compound & case & method & remark & result \\
\hline
sinoite (disilicon dinitride oxide) & substitutional F impurity at the O site (F$_{\mathrm{O}}$), in its lowest form at each charge & HSE & not checked against measurements & relaxation volume at charge -1, Fermi level at the top of the valence band -3.7 Å³; relaxation volume in charge state -1 with the Fermi level at the conduction band minimum -13.0 Å³; sensitivity of the defect formation energy to biaxial tensile strain in the (001) plane, charge state -1, electron chemical potential at the VBM 124 meV/%; dE_f/dε (uniaxial stress ∥ [100], tensile ε > 0, q = -1, E$_F$ = E$_{VBM}$) 82 meV/% \\
elemental silicon (Si) & substitutional As paired with substitutional Zn (As$_{\mathrm{Si}}$–Zn$_{\mathrm{Si}}$), in its lowest form at each charge & HSE & - & relaxation volume at charge -1, Fermi level at the top of the valence band 4.2 Å³; relaxation volume in charge state -1 with the Fermi level at the conduction band minimum 7.0 Å³; sensitivity of the defect formation energy to biaxial tensile strain in the (001) plane, charge state -1, electron chemical potential at the VBM -32 meV/%; strain derivative of the defect formation energy for uniaxial stress along [110] (tensile strain positive), charge state -1, E$_F$ at the VBM, minimum over defect orientations -17 meV/%; formation energy change per unit tensile strain under [110] uniaxial stress, highest value over orientations, q = -1, E$_F$ at the valence band maximum -14 meV/% \\